Computed values

r2SCAN meta-GGA run on monoclinic HfO2 [P21/c], S on O's site next to Y on Hf's site, charge +3, at a 3-fold site of O, C1 symmetry (remark: the structure may be metastable in r2SCAN; may depend on the cell's size and k-points) finished: defect bond length d_S-O (shortest) = 1.643 Å, total spin magnetic moment = 0 Bohr magnetons